With the study of doping limits (r2SCAN, against HSE06's band edges), we obtain for chalcopyrite lithium indium ditelluride (I-42d) a depth of the n-type pinning level below the bottom of the conduction band of 0.32 eV, a p-type doping limit relative to the valence band maximum of 0.39 eV and a larger of the n-type and p-type doping limits of 0.39 eV. With the study of doping limits (r2SCAN+rVV10, against HSE06's band edges), we obtain for monoclinic copper zinc silicon selenide (Pc) a depth of the n-type pinning level below the bottom of the conduction band of 1.25 eV and a p-type doping limit relative to the valence band maximum of 0.18 eV. Calculations on monoclinic Sr3Si2As4 (C2/c) with the study of doping limits (r2SCAN, against HSE06's band edges) yield a depth of the n-type pinning level below the bottom of the conduction band of -0.589 eV and a p-type doping limit relative to the valence band maximum of -0.20 eV. Calculations on Mg3BN3 (P4/mmm) with the study of doping limits (r2SCAN, against HSE06's band edges) yield a depth of the n-type pinning level below the bottom of the conduction band of -0.68 eV, a p-type doping limit relative to the valence band maximum of 0.09 eV and a larger of the n-type and p-type doping limits of 0.09 eV. Calculations on triclinic cadmium pyroborate (P-1) with the study of doping limits (r2SCAN, against HSE06's band edges) yield a depth of the n-type pinning level below the bottom of the conduction band of 0.31 eV and a p-type doping limit relative to the valence band maximum of 0.89 eV. Calculations on monoclinic In6Se7 (P2_1/m) with the study of doping limits (r2SCAN+rVV10, against HSE06's band edges) yield a depth of the n-type pinning level below the bottom of the conduction band of 0.28 eV and a p-type doping limit relative to the valence band maximum of -0.15 eV. Calculations on trigonal SrMg2Sb2 (P-3m1) with the study of doping limits (r2SCAN, against HSE06's band edges) yield a depth of the n-type pinning level below the bottom of the conduction band of -0.34 eV, a p-type doping limit relative to the valence band maximum of -0.29 eV and a lower of the two doping limits, each measured into the gap from its band edge of -0.34 eV. Calculations on brannerite cadmium metavanadate with the study of doping limits (r2SCAN, against HSE06's band edges) yield a depth of the n-type pinning level below the bottom of the conduction band of 0.36 eV and a p-type doping limit relative to the valence band maximum of 1.62 eV. Calculations on monoclinic P4Se4 (P2_1/c) with the study of doping limits (r2SCAN+rVV10, against HSE06's band edges) yield a depth of the n-type pinning level below the bottom of the conduction band of 0.63 eV. Calculations on LiGaGe-type LiBeSb with the study of doping limits (r2SCAN, against HSE06's band edges) yield a depth of the n-type pinning level below the bottom of the conduction band of 1.29 eV and a p-type doping limit relative to the valence band maximum of -1.13 eV. With the study of doping limits (r2SCAN, against HSE06's band edges), we obtain for monoclinic Ba3Si4P6 (P2_1/m) a depth of the n-type pinning level below the bottom of the conduction band of -0.32 eV and a p-type doping limit relative to the valence band maximum of -0.15 eV. With the study of doping limits (r2SCAN+rVV10, against HSE06's band edges), we obtain for Cu2HgSiTe3Se (Cm) a depth of the n-type pinning level below the bottom of the conduction band of 0.297 eV and a p-type doping limit relative to the valence band maximum of -0.16 eV. With the study of doping limits (r2SCAN+rVV10, against HSE06's band edges), we obtain for tetragonal Ga2SiTe (I-42d) a depth of the n-type pinning level below the bottom of the conduction band of 0.48 eV, a p-type doping limit relative to the valence band maximum of 0.05 eV and a larger of the n-type and p-type doping limits of 0.48 eV. Calculations on orthorhombic InSbSe3 (Cmc2_1) with the study of doping limits (r2SCAN+rVV10, against HSE06's band edges) yield a depth of the n-type pinning level below the bottom of the conduction band of -0.03 eV and a p-type doping limit relative to the valence band maximum of -0.49 eV. With the study of doping limits (r2SCAN+rVV10, against HSE06's band edges), we obtain for tetragonal Cu2HgSnTe4 (I-42m) a depth of the n-type pinning level below the bottom of the conduction band of -0.01 eV and a p-type doping limit relative to the valence band maximum of -0.08 eV. Calculations on trigonal SrCu2GeS4 (P3_221) with the study of doping limits (r2SCAN, against HSE06's band edges) yield a depth of the n-type pinning level below the bottom of the conduction band of 1.12 eV and a p-type doping limit relative to the valence band maximum of -0.22 eV. With the study of doping limits (r2SCAN+rVV10, against HSE06's band edges), we obtain for rhombohedral ordered Mg0.8Zn0.2Se (R3m) a depth of the n-type pinning level below the bottom of the conduction band of -0.16 eV. Calculations on TbH2Br (R-3m) with the study of doping limits (r2SCAN+rVV10, against HSE06's band edges) yield a depth of the n-type pinning level below the bottom of the conduction band of 0.12 eV. With the study of doping limits (r2SCAN+rVV10, against HSE06's band edges), we obtain for zincblende indium(III) arsenide a depth of the n-type pinning level below the bottom of the conduction band of -1.23 eV, a p-type doping limit relative to the valence band maximum of -0.75 eV and a lower of the two doping limits, each measured into the gap from its band edge of -1.23 eV. With the study of doping limits (r2SCAN+rVV10, against HSE06's band edges), we obtain for monoclinic Cd2ZnTe3 (Cc) a depth of the n-type pinning level below the bottom of the conduction band of -0.04 eV, a p-type doping limit relative to the valence band maximum of -0.38 eV and a lower of the two doping limits, each measured into the gap from its band edge of -0.38 eV. Calculations on Pt2Sc2O7 (Fd-3m) with the study of doping limits (r2SCAN, against HSE06's band edges) yield a depth of the n-type pinning level below the bottom of the conduction band of 0.68 eV, a p-type doping limit relative to the valence band maximum of 0.14 eV and a lower of the two doping limits, each measured into the gap from its band edge of 0.14 eV. Calculations on orthorhombic ordered PbZr0.2Ti0.8O3 (Cmm2) with the study of doping limits (r2SCAN, against HSE06's band edges) yield a depth of the n-type pinning level below the bottom of the conduction band of 0.83 eV and a p-type doping limit relative to the valence band maximum of 0.50 eV. With the study of doping limits (r2SCAN, against HSE06's band edges), we obtain for orthorhombic Cu2MgSiS4 (Pmn2_1) a depth of the n-type pinning level below the bottom of the conduction band of 1.94 eV, a p-type doping limit relative to the valence band maximum of 0.21 eV and a lower of the two doping limits, each measured into the gap from its band edge of 0.21 eV. Calculations on orthorhombic YGaTe3 (Cmc2_1) with the study of doping limits (r2SCAN+rVV10, against HSE06's band edges) yield a depth of the n-type pinning level below the bottom of the conduction band of -0.23 eV and a p-type doping limit relative to the valence band maximum of -0.10 eV.